First-principles data

optB88-vdW//rev-vdW-DF2 gives MoCp adsorbed on Si-terminated Mo3Si(110) (remark: the same calculation in rev-vdW-DF2 missed its lab check) a formation energy referenced to solid Mo and gas-phase CH4 and H2 of 4.24 eV.

RPBE//rev-vdW-DF2 gives Rh(cyclo[C(CH2)CHCHCHCH])(chd) adsorbed on Rh(211) (chd: 1,3-cyclohexadiene) (remark: the same calculation in rev-vdW-DF2 missed its lab check; a bond is so stretched that an adsorbate may be little more than its pieces) a formation energy referenced to solid Rh and gas-phase CH4 and H2 of 13.42 eV.

HSE06 predicts that O vacancy near the amorphous SiO2/amorphous InGaZnO4 interface (1.5 Å into the amorphous SiO2 from interface 2, at a site bonded to 2 Si, Fermi level at the VBM of amorphous InGaZnO4, against O2 molecules) (remark: one site in one model; includes a wider rearrangement of the stack; the carrier is trapped on other atoms nearby; a lower state of another sort isn't counted; not converged with the cell's size; not checked against measurements) has a defect formation energy in charge state 0 of 4.70 eV.

r2SCAN+rVV10//rev-vdW-DF2 predicts that ScBr2 adsorbed on the Al/Sc termination of Al3Sc(111) (remark: the same calculation in rev-vdW-DF2 missed its lab check) has a formation energy referenced to solid Sc and gas-phase HBr and H2 of -5.39 eV.

RPBE//rev-vdW-DF2 predicts that the MoNBr2 adsorbate on the mixed molybdenum/nitrogen termination of beta-Mo2N(001) (remark: the same calculation in rev-vdW-DF2 missed its lab check; some starts fell apart, so it may be short-lived) has a formation energy referenced to solid Mo and gas-phase HBr, NH3 and H2 of -2.00 eV.

r2SCAN gives the F-for-O substitution in amorphous In-Zn oxide with 1 In to every 2 Zn (at an O site originally bonded to Zn at 1.95 Å, Zn at 2.03 Å, In at 2.12 Å, In at 2.51 Å, Fermi level at the conduction band minimum, against ½F2 and ½O2) (remark: a learned potential made the glass; not checked against measurements; one site in one model; in a larger cell the conduction band may take its electrons) a formation energy in charge state -1 of 0.57 eV.

optB88-vdW//rev-vdW-DF2 predicts that COOH/Ni(111) (remark: the same calculation in rev-vdW-DF2 missed its lab check) has a formation energy relative to H2O(g), CH4(g) and H2(g) of 1.35 eV.

RPBE//rev-vdW-DF2 gives surface-bound CH3CCHCCH2 on aluminum-terminated θ-CuAl2(001) (remark: the same calculation in rev-vdW-DF2 missed its lab check) a formation energy with CH4(g) and H2(g) as reference states of 5.76 eV.

r2SCAN predicts that near-interfacial H_i defect in an a-Al2O3/a-In3GaZn2O8 stack (2.3 Å into the amorphous Al2O3 from interface 1, bonded to 1 O at charge +1, bonded to 1 Ga + 1 In at charge -1, Fermi level at the VBM of amorphous In3GaZn2O8, against H2 molecules) (remark: one site in one model; its depth differs with its charge; not checked against measurements) has a defect formation energy in charge state -1 of 2.73 eV.

r2SCAN+rVV10//rev-vdW-DF2 gives NH2 adsorbed on the Ir(111) surface precovered with 7.8 × 10^14 O atoms/cm² (1.03 nm² cell) (remark: the same calculation in rev-vdW-DF2 missed its lab check on clean surfaces) a formation energy with NH3(g) and H2(g) as reference states of 0.28 eV and a change in adsorption energy relative to the clean surface (positive = weaker binding) of 0.88 eV.

optB88-vdW//rev-vdW-DF2 predicts that SiClF2 on Si-terminated C54-TiSi2(111) (remark: the same calculation in rev-vdW-DF2 missed its lab check) has a formation energy referenced to gas-phase HF, SiH4, HCl and H2 of -4.12 eV.

r2SCAN+rVV10//rev-vdW-DF2 gives SiH2N(C(CH3)(NCH3))(CH3) on a (10-11)-oriented Ru surface (remark: the same calculation in rev-vdW-DF2 missed its lab check; some starts fell apart, so it may be short-lived) a formation energy referenced to gas-phase CH4, NH3, SiH4 and H2 of 0.53 eV.

rev-vdW-DF2 predicts that SiH2Cl adsorbed on the Si/Ti termination of Ti5Si3(0001) (remark: this method missed its lab check; the program warned about an electronic state) has a formation energy relative to SiH4(g), HCl(g) and H2(g) of -3.14 eV.

DD-PBE0 gives interstitial O in amorphous In-Ga-Zn-O with an In:Ga:Zn atomic ratio of 1:3:2 (at a site where it rests at charge 0 as a peroxide ion, with O bonded to Ga at 1.87 Å, Zn at 2.03 Å, and O bonded to Zn at 2.13 Å, In at 2.20 Å, Fermi level at the conduction band minimum, against ½O2) (remark: a learned potential made the glass; not checked against measurements, and a related check on crystals missed; one site in one model) a formation energy in charge state -2 of -2.22 eV.

r2SCAN+rVV10//rev-vdW-DF2 gives MoCp(CO)(NO) adsorbed on Mo(111) (remark: the same calculation in rev-vdW-DF2 missed its lab check) an E_f [Mo(s)/CH4(g)/H2O(g)/NH3(g)/H2(g) references] of 6.11 eV.

HSE06 gives O_i in a-Ga-Zn-O (Ga:Zn = 1:2) (at a site where it rests at charge 0 as a peroxide ion, with O bonded to Zn at 1.92 Å, Zn at 2.08 Å, and O bonded to Ga at 1.88 Å, Zn at 2.03 Å, Fermi level at the conduction band minimum, against ½O2) (remark: a learned potential made the glass; not checked against measurements, and a related check on crystals missed; one site in one model; includes a lasting rearrangement of the glass) a formation energy in charge state -2 of -1.79 eV.

r2SCAN gives near-interfacial H_i defect in an a-HfO2/a-In3GaZn2O8 stack (3.0 Å into the amorphous In3GaZn2O8 from interface 1, bonded to 1 O at charge +1, bonded to 1 Ga + 1 In at charge -1, Fermi level at the VBM of amorphous In3GaZn2O8, against H2 molecules) (remark: one site in one model; not checked against measurements) a defect formation energy in charge state +1 of -1.87 eV, a defect formation energy in charge state 0 of 2.21 eV and a defect formation energy in charge state -1 of 2.79 eV.

HISS gives F_i in amorphous InGaZnO4 generated with a cooling rate of 270 K/ps (at a site where it rests at charge -1 as a fluoride ion, with F bonded to In at 2.17 Å, In at 2.17 Å, Zn at 2.27 Å, Fermi level at the conduction band minimum, against ½F2) (remark: a learned potential made the glass; not checked against measurements; one site in one model) a formation energy in charge state -1 of -3.91 eV.

r2SCAN gives F_i in a-In-Ga-O (In:Ga = 1:5) (at a site where it rests at charge -1 as a fluoride ion, with F bonded to Ga at 1.87 Å, Ga at 2.16 Å, Fermi level at the conduction band minimum, against ½F2) (remark: a learned potential made the glass; not checked against measurements; one site in one model) a formation energy in charge state -1 of -3.17 eV.

rev-vdW-DF2 gives Co(cyclo[CCHCHCHCH]) adsorbed on Si-terminated CoSi2(111) precovered with 2.0 Co(Cp) per nm² (1.49 nm² cell) (remark: this method missed its lab check on clean surfaces) a formation energy referenced to solid Co and gas-phase CH4 and H2 of 5.19 eV.

r2SCAN gives interstitial O in amorphous In-Ga-Zn-O with an In:Ga:Zn atomic ratio of 4:1:1 (at a site where it rests at charge 0 as a peroxide ion, with O bonded to Ga at 1.89 Å, In at 2.26 Å, and O bonded to Zn at 1.98 Å, In at 2.21 Å, Ga at 2.21 Å, Fermi level at the conduction band minimum, against ½O2) (remark: a learned potential made the glass; not checked against measurements, and a related check on crystals missed; a single hole may be bound too weakly; one site in one model; includes a lasting rearrangement of the glass) a formation energy in charge state -1 of -0.07 eV.

r2SCAN gives interstitial-type H defect near the interface of an orthorhombic Hf0.5Zr0.5O2(100) layer on non-crystalline Al2O3 (2.5 Å into the amorphous Al2O3 from interface 2, bonded to 1 O at charge +1, bonded to 2 Al at charge -1, Fermi level at the VBM of orthorhombic Hf0.5Zr0.5O2, against H2 molecules) (remark: one site in one model; not checked against measurements) a defect formation energy in charge state +1 of -2.49 eV, a defect formation energy in charge state 0 of 2.60 eV and a defect formation energy in charge state -1 of 3.67 eV.

r2SCAN+rVV10//rev-vdW-DF2 predicts that Ta((CH3)3CN)(CH3NCH2)(N(CH3)2)2 adsorbed on Al-terminated Al3Ta(110) (remark: the same calculation in rev-vdW-DF2 missed its lab check) has a formation energy referenced to solid Ta and gas-phase CH4, NH3 and H2 of 6.12 eV.

rev-vdW-DF2 gives CH3CH2CH2CH/Co(0001) (remark: this method missed its lab check) a formation energy with CH4(g) and H2(g) as reference states of 2.46 eV.

HISS gives interstitial H near the interface of Al2O3 on As-terminated In0.5Ga0.5As(001) (0.3 Å into the amorphous Al2O3 from interface 2, the lower As-terminated (001) face of In0.5Ga0.5As against Al2O3, bonded to 1 O at charge +1, bonded to 2 Al at charge -1, Fermi level at the VBM of In0.5Ga0.5As, against H2 molecules) (remark: one site in one model; includes a wider rearrangement of the stack; the H stays a proton, with its electrons on the stack's own atoms; not checked against measurements) a defect formation energy in charge state 0 of 0.89 eV.

r2SCAN predicts that the Cl-for-O substitution in amorphous Ga-Zn oxide with 1 Ga to every 5 Zn (at an O site originally bonded to Ga at 1.82 Å, Ga at 1.84 Å, Zn at 1.98 Å, Fermi level at the conduction band minimum, against ½Cl2 and ½O2) (remark: a learned potential made the glass; not checked against measurements; one site in one model) has a formation energy in charge state +1 of 1.89 eV.

r2SCAN predicts that missing O atom near the interface of an Al2O3 film on Al0.25Ga0.75N(0001) (2.7 Å into the amorphous Al2O3 from interface 1, the Ga face, (0001), of Al0.25Ga0.75N against Al2O3, at a site bonded to 4 Al, Fermi level at the VBM of Al0.25Ga0.75N, against O2 molecules) (remark: one site in one model; includes a wider rearrangement of the stack; not checked against measurements) has a defect formation energy in charge state 0 of 5.96 eV.

RPBE//rev-vdW-DF2 gives Ti(NH2)Cl adsorbed on the N/Ti termination of TiN(100) (remark: the same calculation in rev-vdW-DF2 missed its lab check) a formation energy referenced to solid Ti and gas-phase HCl, NH3 and H2 of -1.87 eV.

r2SCAN gives O vacancy near the amorphous HfO2/amorphous InGaZnO4 interface (0.1 Å into the amorphous InGaZnO4 from interface 2, at a site bonded to 2 Hf + 1 In + 1 Zn, Fermi level at the VBM of amorphous InGaZnO4, against O2 molecules) (remark: one site in one model; a nearby site is lower; a lower state of another sort isn't counted; a lower structure may be missing; not checked against measurements) a defect formation energy in charge state +2 of -0.25 eV.

rev-vdW-DF2 predicts that COH adsorbed on the Al/Ni termination of NiAl(110) (remark: this method missed its lab check) has a formation energy relative to CH4(g), H2O(g) and H2(g) of 2.20 eV.

RPBE//rev-vdW-DF2 gives SiIN(C(CH3)(NCH3))(CH3) adsorbed on Ru/Si-terminated CsCl-type RuSi(110) (remark: the same calculation in rev-vdW-DF2 missed its lab check) a formation energy relative to CH4(g), NH3(g), SiH4(g), HI(g) and H2(g) of 3.81 eV.

optB88-vdW//rev-vdW-DF2 predicts that Si-terminated PtSi(011) slab (axes b < a < c) carrying adsorbed P2 (remark: the same calculation in rev-vdW-DF2 missed its lab check) has a formation energy with PH3(g) and H2(g) as reference states of -0.96 eV.